r²SCAN+rVV10 run on RbBa4P3O (No. 140) finished: formation energy per atom = -1.52 eV atom⁻¹
r2SCAN run on Sr2InSn3 (No. 8) finished: formation energy per atom = -0.54 eV atom⁻¹
r²SCAN+U run on Ba2NdUO6 (No. 12) finished: formation energy per atom = -3.52 eV atom⁻¹
r²SCAN+rVV10 run on K3CeSm3S8 (No. 166) finished: formation energy per atom = -2.12 eV atom⁻¹
r2SCAN run on Ba4LaMg5 (P4/mmm) finished: formation energy per atom = -0.06 eV atom⁻¹
r2SCAN run on Ti2V4Au3C3 (No. 15) finished: formation energy per atom = -0.55 eV atom⁻¹
r2SCAN run on ScMgNiZn (No. 216) finished: formation energy per atom = -0.28 eV atom⁻¹
r2SCAN run on MgPd2Ag2 (No. 12) finished: formation energy per atom = -0.30 eV atom⁻¹
r2SCAN run on Ba2AmRuO6 (No. 225) finished: formation energy per atom = -2.58 eV atom⁻¹
r2SCAN run on V2NiGa (Immm) finished: formation energy per atom = -0.30 eV atom⁻¹
r2SCAN run on GdPdSbO6 (No. 149) finished: formation energy per atom = -1.88 eV atom⁻¹
r2SCAN run on CoPdPt14 (No. 38) finished: formation energy per atom = 0.00 eV atom⁻¹
r²SCAN+rVV10 run on FrIn3Br8 (No. 164) finished: formation energy per atom = -1.05 eV atom⁻¹
r2SCAN run on Sc2RuGe (No. 123) finished: formation energy per atom = -0.69 eV atom⁻¹
r2SCAN run on Cu2AlSeS2 (No. 9) finished: formation energy per atom = -0.68 eV atom⁻¹
r2SCAN run on CaRh6P4 (No. 187) finished: formation energy per atom = -0.92 eV atom⁻¹
r2SCAN run on Nb6IrSb (No. 200) finished: formation energy per atom = -0.33 eV atom⁻¹
r2SCAN run on Ag2AuIn (I4/mmm) finished: formation energy per atom = -0.12 eV atom⁻¹
r²SCAN+rVV10 run on GdUTe6 (No. 38) finished: formation energy per atom = -0.96 eV atom⁻¹
r2SCAN run on Ba3Au2 (No. 148) finished: formation energy per atom = -0.66 eV atom⁻¹
r²SCAN+U run on CsNa2CrO4 (I-42m) finished: formation energy per atom = -1.96 eV atom⁻¹
r²SCAN+rVV10 run on KSrCuBr4 (P21/m) finished: formation energy per atom = -1.69 eV atom⁻¹
r2SCAN run on Zn3Al (No. 123) finished: formation energy per atom = 0.04 eV atom⁻¹
r2SCAN run on Y10Ge3Bi3 (No. 189) finished: formation energy per atom = -0.86 eV atom⁻¹